Computed values

compound & case & theory & remark & result \\
\hline
amorphous Si$_3$N$_4$ with 4.3 NH$_2$ and 4.3 NH per 100 Å² of surface & reaction [C5H7O2]* + Hf(OiPr)4 → OiPr* + [C5H7O2]Hf(OiPr)3 (Hf(OiPr)4 = tetraisopropoxohafnium) at a full inhibitor layer of acetylacetone (enol) (bound by Hacac + NH2* → C5H7O2* + NH3; 3.4 per nm²), less one molecule per cell,, 1.16 nm² cell & ωB97M-V//r2SCAN+rVV10 & not checked against measurements; its edge-sharing tetrahedra may be unusually reactive; one patch of a glass that a learned potential made; the slab has a lower form & energy of the transition state with respect to the separated reactants 1.50 eV; E(adsorbed products) − E(separated reactants) -0.88 eV; overall energy change of reaction from isolated reactants to isolated products -0.47 eV \\
clean Ru(0001) surface & reaction MoCl5 → MoCl4* + Cl* at a full inhibitor layer of acetic acid (bound by AcOH → C2H3O2* + ½ H2; 7.6 per nm²), 1.57 nm² cell & rev-vdW-DF2//r2SCAN+rVV10 & not checked against measurements; the inhibitors move aside, over an unknown barrier & energy of the transition state with respect to the separated reactants 1.00 eV; shift of the transition-state energy by the inhibitor, inhibited less uninhibited surface, each at its best site 6.08 eV \\
amorphous Al2O3 with 7.2 OH per nm² & reaction O-H* + Mo(MeCp)(CO)2(NO) → O-Mo(CO)2(NO)* + MeCpH (Mo(MeCp)(CO)2(NO) = dicarbonyl(methylcyclopentadienyl)(nitrosyl)molybdenum) at a full inhibitor layer of (dimethylamino)trimethylsilane (bound by SiMe3(NMe2) + H* → SiC3H9* + C2H7N; 2.7 per nm²), less one molecule per cell,, 1.11 nm² cell & HSE06-D3(BJ)//r2SCAN+rVV10 & not checked against measurements; an unconfirmed saddle; one patch of a glass that a learned potential made; the slab has a lower form & energy of the transition state with respect to the separated reactants 0.74 eV; reaction barrier from the adsorbed state 1.66 eV; shift of the transition-state energy by the inhibitor, inhibited less uninhibited surface, each at its best site 0.53 eV \\
amorphous TiO$_2$ film surface with an areal OH density of 4.1/nm² & reaction O-H* + Ru(tmm)(CO)3 → O-Ru(CO)3(tmm·H)* (Ru(tmm)(CO)3 = tricarbonyl(trimethylenemethane)ruthenium) at a full inhibitor layer of bis(dimethylamino)dimethylsilane (bound by SiMe2(NMe2)2 + H* → SiC4H12N* + C2H7N; 2.0 per nm²), less one molecule per cell,, 1.46 nm² cell & optB88-vdW//r2SCAN+rVV10 & not checked against measurements; one patch of a glass that a learned potential made & energy of the transition state with respect to the separated reactants 0.18 eV; reaction barrier from the adsorbed state 1.12 eV; shift of the transition-state energy by the inhibitor, inhibited less uninhibited surface, each at its best site 0.08 eV; E(adsorbed products) − E(separated reactants) -0.98 eV \\
AlN(0001) surface terminated by NH$_2$ on three quarters of the top Al and by NH$_3$ on the remaining quarter & reaction N-H* + Mo(NtBu)2(NMe2)2 → N-Mo(NtBu)2(NMe2)* + HNMe2 (Mo(NtBu)2(NMe2)2 = bis(tert-butylimido)bis(dimethylamido)molybdenum), 1.00 nm² cell & r2SCAN+rVV10 & this method missed its lab check on barriers; a lower path may exist; the polar slab has an unscreened field & energy of the transition state with respect to the separated reactants 0.24 eV \\
clean Mo(110) surface & reaction [C4H9S]* + Ru(tmm)(CO)3 → [C4H9S]Ru(tmm)(CO)2* + CO (Ru(tmm)(CO)3 = tricarbonyl(trimethylenemethane)ruthenium) at a full inhibitor layer of butanethiol (bound by BuSH → C4H9S* + ½ H2; 5.9 per nm²), less one molecule per cell,, 1.54 nm² cell & r2SCAN+rVV10 & not checked against measurements; from a constrained structure, not a true saddle; the top may be a constrained point on the way into the layer & energy of the transition state with respect to the separated reactants 1.58 eV \\
amorphous Ta$_2$O$_5$ film surface with an areal OH density of 4.7/nm² & reaction O-H* + MoO2Cl2 → O-MoOCl2(OH)*, 1.27 nm² cell & HSE06-D3(BJ)//r2SCAN+rVV10 & r2SCAN+rVV10 missed its lab check on barriers; a lower path may exist; a proton moves first, over the path's highest saddle; one patch of a glass that a learned potential made; other bonds change too; the slab has a lower form & transition-state energy (relative to the separated reactants, after a proton's move) -1.74 eV \\
clean W(110) surface & reaction AlMe2(OiPr) → AlMe(OiPr)* + Me* (AlMe2(OiPr) = isopropoxodimethylaluminium) at a full inhibitor layer of acetylacetone (enol) (bound by Hacac → C5H7O2* + ½ H2; 2.7 per nm²), 1.48 nm² cell & optB88-vdW//r2SCAN+rVV10 & not checked against measurements; from a constrained structure, not a true saddle & energy of the transition state with respect to the separated reactants 0.52 eV; reaction barrier from the adsorbed state 1.22 eV; shift of the transition-state energy by the inhibitor, inhibited less uninhibited surface, each at its best site 3.06 eV \\